crystal	symmetry	system	functional	atomic volume [Å^3/atom]
Lu$_2$NbO$_5$(OH)	P2$_1$	-	DFT-r2SCAN	11.8
Ta2NiOs	P4/nmm	-	DFT-PBE	15.3
PtBi$_2$I	R$\bar{3}$m	spin polarisation off	DFT-r2SCAN	30.7
ThTiO$_4$	P2/c	-	DFT-r2SCAN	12.7
ordered Mg$_{0.5}$Hg$_{0.5}$I	P$\bar{3}$m1	-	r2SCAN+rVV10	35.4
K$_2$NiMnCl$_6$	P4/m	-	r2SCAN+U	23.6
Y$_2$Be$_2$O$_5$	C2/c	-	DFT-r2SCAN	10.2
SrCaCu$_4$S$_4$	P$\bar{3}$m1	-	r2SCAN+rVV10	17.6
NaOH·2H$_2$O	P$\bar{1}$	-	r2SCAN+rVV10	8.3
VFeNi6	P4/mmm	-	r2SCAN+rVV10	10.7
KNbB$_2$O$_6$	P1	-	r2SCAN+rVV10	13.6
CsLiPt	P4/nmm	-	DFT-PBE	28.1
LiAg$_2$NbSe$_4$	P$\bar{4}$2m	-	DFT-r2SCAN	29.9
Bi$_2$HgTiO$_6$	R3	-	DFT-HSE06	14.6
Mn$_3$(BO$_3$)$_4$	R32	-	DFT-PBE	9.9
ordered Ac$_2$Te$_{2.5}$S$_{0.5}$	P2$_1$/m	-	r2SCAN+rVV10	35.7